First-principles data

| formula | space group | system | method | computed band gap [eV] |
|---|---|---|---|---|
| ScTiCu | Cmmm, orthorhombic | - | HSE | 0.00 |
| Hf2MoSiC4 | P3m1, trigonal | - | HSE | 0.00 |
| Rh5Cu2 | Immm, orthorhombic | +2.4% [001] uniaxial strain, lateral dimensions fixed | HSE | 0.00 |
| Ta5Mn4Fe | P4/mmm, tetragonal | - | PBEsol+DMFT | 0.00 |
| CsRbLi2Te2 | P4mm, tetragonal | - | HSE | 2.99 |
| SrPtGe | P2_13, cubic | - | AM05 | 0.00 |
| AgHgSI | Pmma, orthorhombic | (001) in-plane biaxial strain of +1.6% | HSE | 2.35 |
| MgCuZn2Se4 | I-42m, tetragonal | uniaxial strain ∥ [100]: -1% | r²SCAN | 0.00 |
| LaY5Bi6 | C2/m, monoclinic | uniaxial strain ∥ [100]: -2.4% | r²SCAN | 0.00 |
| Fe3Ga2Si4 | Cmcm, orthorhombic | in the Fe3Al2Si4 lattice | HISS | 0.00 |
| CoAs2O6 | P-31m, trigonal | - | B1WC | 3.30 |
| Hf2MnCo3 | R-3m | -0.5% biaxial strain in the (0001) plane | PBEsol+DMFT | 0.00 |